Simulation summary

We ran rVV10 on Nb10 O3 Se1 (Amm2) (remark: doubtful: the cell and its end members may not have kept one structure) and found that its ΔH_mix relative to Nb5O2 (I4/mmm) and Nb5Se2 (I4/mmm) is 41.19 meV/atom.